Calculations on Y2CuAl3 (P3m1, #156) with r2SCAN yield an enthalpy of formation of -0.5 eV/atom.
Calculations on MgYScHfO6 (R3, #146) with r2SCAN yield a cell length a of 5.439 angstrom, a unit-cell parameter c of 14.22 angstrom, a crystal density of 5.917 g/cm^3, a mean nearest-neighbour (NN) spacing of 2.070 angstrom, a shortest bond length from Hf to its first coordination sphere of 2.038 angstrom and a first-shell Hf bond distance (max.) of 2.153 angstrom.
With PBEsol, we obtain for Li2CdGeS2Se2 (C2, #5) an electron band mass of 0.20 m_e.
Calculations on ZrNi5 (Cmmm, #65) with PBEsol yield a cell volume per atom of 12 A^3/atom.